Task: estimate the the study of a defect (r2SCAN+rVV10, against HSE06's band edges) result for an oxygen interstitial defect in cubic In4AsP3 (space group #215).
Answer: defect formation enthalpy at mid-gap EF under the growth conditions most favourable to the defect 1.91 eV and formation energy of the interstitial with the Fermi level at midgap, referenced to the pure element -1.36 eV